Simulation summary

Y2Rh2Cu (space group Immm) | r²SCAN | volume-normalized absorption cross section of a small nanosphere in water (400–700 nm): 14 μm²/μm³ | volume-normalized absorption cross section of a small nanosphere in water (700–1350 nm): 6.2 μm²/μm³